Task: estimate the r²SCAN+rVV10 result for the (0001) surface of ZrNCl [R-3m].
Answer: ionization potential 6.9 eV

Q: What does r2SCAN meta-GGA give for cubic barium fluoride(111)?
A: The ionization potential is 7.6 eV.